Within PBEsol, sphalerite zinc monoselenide (under 0.5 GPa pressure) is found to have a mean lattice thermal conductivity at 300 K of 20.34 W/(m K) and a mean lattice thermal conductivity at 300 K with a single isotope of each element of 21.40 W/(m K). Experiment gives ZnSe (F-43m) at ambient pressure a thermal conductivity of 18 W/(m K) (300 K, CVD material). Within PET-MAD-S 1.6 (machine-learned potential), MgBe₂N₂ (space group P3̄m1, no. 164) (uniaxially strained by -0.5% along [0001]) is found to have a mean lattice thermal conductivity at 300 K of 38.77 W/(m K), a lattice thermal conductivity across the c axis at 300 K of 43.90 W/(m K), a lattice thermal conductivity along the c axis at 300 K of 28.52 W/(m K) and a mean lattice thermal conductivity at 300 K with a single isotope of each element of 40.75 W/(m K). Within PBEsol, B3 aluminium antimonide is found to have a mean lattice thermal conductivity at 300 K of 40.90 W/(m K) and a mean lattice thermal conductivity at 300 K with a single isotope of each element of 41.81 W/(m K). Measurements on it find a thermal conductivity of 0.56 W/(cm K) (zincblende, 300 K). half-Heusler TiPtGe (space group F-43m) was studied in PET-OMat-S (machine-learned potential), where its mean lattice thermal conductivity at 300 K equals 21.45 W/(m K) and its mean lattice thermal conductivity at 300 K with a single isotope of each element equals 22.16 W/(m K).